DFT results

| Crystal | Space group | System | Functional | Result |
|---|---|---|---|---|
| MoSSe | P6̄m2, hexagonal | neutral Se monovacancy, 24-atom cell, chemical potentials of the pure elements | optB88-vdW | energy of formation 2.8 eV |
| YScGaAl₃N₆ | C2, monoclinic | - | DFT (PBE) | mass density 4.956 g/cm^3; mean nearest-neighbor separation 2.072 Å; lattice constant a 5.310 Å; b 9.251 Å; c lattice constant 5.316 Å; β angle of the conventional unit cell 108.9 deg |